Computed values

Si3N4 on the polar planes of GaN, N atom (bonded to 3 Ga at 1.86 to 1.91 Å; 2.9 Å from the defect's centre; 1.0 Å into the GaN from the interface at the N face (000-1) of GaN) at an N vacancy (charge -1; 3.3 Å into the GaN from the interface at the N face (000-1) of GaN) in a stack by PBEsol ΔSCF on HSE06 geometries (remark: atoms' shifts narrowly missed their lab check; one small model of the interface) => core-level N 1s binding-energy shift (relative to the mean line inside the GaN without the defect) -1.29 eV, initial-state part of the N 1s shift (relative to the mean line inside the GaN without the defect) -1.10 eV, final-state (screening) part of the N 1s shift (relative to the mean line inside the GaN without the defect) -0.19 eV
dimerized Ge(100) (2×1) fully covered by OH/H pairs, one per dimer, with the OH groups in line along one side of the row, N atom (in C8H24N4Ta; bonded to 2 C and Ta; one of 4 alike) of the adsorbed product of the step O-H* + Ta(NMe2)5 → O-Ta(NMe2)4* + HNMe2, coverage 0.78 per nm² by PBEsol ΔSCF on r²SCAN+rVV10 geometries (remark: not checked against measurements; the product may have lower forms) => core-level N 1s binding-energy shift (relative to N bonded to 2 C and Ta in gaseous Ta(NMe2)5, a mean over 5 such atoms) -0.42 eV
Al0.25Ga0.75N coherently grown on (0001)-oriented GaN, N atom (bonded to 1 H at 1.01 Å, 1 Al at 1.91 Å and 2 Ga at 1.97 Å; bonded to the added H; 1.3 Å into the Al0.25Ga0.75N from the interface at the N face (000-1) of GaN) at interstitial H (charge +1; 2.3 Å into the Al0.25Ga0.75N from the interface at the N face (000-1) of GaN) in a stack by HSE06 ΔSCF (remark: atoms' shifts narrowly missed their lab check; one small model of the interface; the alloy is an ordered stand-in; includes this model's interface dipole) => core-level N 1s binding-energy shift (relative to the mean line inside the GaN without the defect) 1.21 eV
bare, unpassivated (-111) surface of the monoclinic polymorph of ZrO2, N atom (in C9H24HfN3; bonded to 2 C and Hf, and to Zr of the surface; one of 2 alike) of the adsorbed product of the step Hf(NEtMe)4 → Hf(NEtMe)3* + NEtMe*, coverage 0.75 per nm² by PBEsol ΔSCF on r²SCAN+rVV10 geometries (remark: not checked against measurements; the product may have lower forms) => core-level N 1s binding-energy shift (relative to N bonded to 2 C and Hf in gaseous Hf(NEtMe)4) 0.18 eV
aminated m-HfO2(001) (3.8 μ-NH2 nm⁻², 3.8 μ-OH nm⁻²), N atom (bonded to 2 H and N; accepting an H bond from N, donating an H bond to O) of intact adsorbed N2H4, coverage 0.95 per nm² by r²SCAN ΔSCF on r²SCAN+rVV10 geometries (remark: not checked against measurements; the surface is metastable, as it has a lower form) => core-level N 1s binding-energy shift (relative to N bonded to 2 H and N in gaseous N2H4) -0.95 eV, initial-state part of the N 1s shift (relative to N bonded to 2 H and N in gaseous N2H4) 0.65 eV, final-state (screening) part of the N 1s shift (relative to N bonded to 2 H and N in gaseous N2H4) -1.60 eV
F-terminated amorphous SiO2 (4.1 F nm⁻²), N atom (bonded to 2 C and Hf; one of 3 alike) of intact adsorbed Hf(NEtMe)4, coverage 0.69 per nm² by PBEsol ΔSCF on r²SCAN+rVV10 geometries (remark: not checked against measurements; one small patch, and a learned potential made the glass; the surface is metastable, as it has a lower form) => core-level N 1s binding-energy shift (relative to N bonded to 2 C and Hf in gaseous Hf(NEtMe)4) 0.58 eV
Al2O3 on (0001)-oriented GaN, N atom (bonded to 3 Ga at 1.83 to 1.84 Å; 2.1 Å from the defect's centre; 4.2 Å into the GaN from the interface at the Ga face (0001) of GaN) at a Ga vacancy (charge -3; 3.4 Å into the GaN from the interface at the Ga face (0001) of GaN) in a stack by HSE06 ΔSCF (remark: atoms' shifts narrowly missed their lab check; one small model of the interface; the glass has partly ordered; includes a wider rearrangement of the stack) => core-level N 1s binding-energy shift (relative to the mean line inside the GaN without the defect) -2.52 eV
bare Cu(111) surface, N atom (bonded to 2 H and C, and to Cu of the surface) of intact adsorbed (3-aminopropyl)triethoxysilane, coverage 0.67 per nm² by r²SCAN ΔSCF on r²SCAN+rVV10 geometries (remark: not checked against measurements) => core-level N 1s binding-energy shift (relative to N bonded to 2 H and C in gaseous APTES, after adding the adsorbate-free surface's work function) 0.01 eV, initial-state part of the N 1s shift (relative to N bonded to 2 H and C in gaseous APTES, after adding the adsorbate-free surface's work function) 2.76 eV, final-state (screening) part of the N 1s shift (relative to N bonded to 2 H and C in gaseous APTES, after adding the adsorbate-free surface's work function) -2.75 eV
hydroxyl-terminated wurtzite ZnO(0001) with bridging OH at a surface density of 5.6 nm⁻², N atom (bonded to 2 H and N, and to Zn of the surface; donating an H bond to O; one of 2 alike) of intact adsorbed N2H4, coverage 0.92 per nm² by r²SCAN ΔSCF on r²SCAN+rVV10 geometries (remark: not checked against measurements; the slab has an unscreened polarization field; a bond of the surface opens) => core-level N 1s binding-energy shift (relative to N bonded to 2 H and N in gaseous N2H4) -1.77 eV, initial-state part of the N 1s shift (relative to N bonded to 2 H and N in gaseous N2H4) 0.45 eV, final-state (screening) part of the N 1s shift (relative to N bonded to 2 H and N in gaseous N2H4) -2.22 eV
wurtzite GaN [P63mc], Cd on Ga's site next to interstitial H, charge 0, atom: N with 3 Ga at 1.90 to 1.91 Å and 1 Cd at 2.16 Å, 2.2 Å from the defect by HSE06 ΔSCF on r²SCAN geometries (remark: such values missed their lab check) => core-level N 1s binding-energy shift (relative to the perfect crystal) -0.54 eV
bare TiN (100) substrate, N atom (in C3H8N; bonded to 2 C, and to Ti of the surface) of the adsorbed product of the step Zr(NEtMe)4 → Zr(NEtMe)3* + NEtMe*, coverage 0.86 per nm² by PBEsol ΔSCF on r²SCAN+rVV10 geometries (remark: not checked against measurements; the product may have lower forms; the hole is probably overscreened in this small cell) => core-level N 1s binding-energy shift (relative to N bonded to 2 C and Zr in gaseous Zr(NEtMe)4, after adding the adsorbate-free surface's work function) -1.95 eV
bare zinc-blende ZnS(110), N atom (bonded to 2 H and C, and to Zn of the surface; donating an H bond to S) of intact adsorbed aniline, coverage 0.82 per nm² by PBEsol ΔSCF on r²SCAN+rVV10 geometries (remark: not checked against measurements) => core-level N 1s binding-energy shift (relative to N bonded to 2 H and C in gaseous aniline) 0.29 eV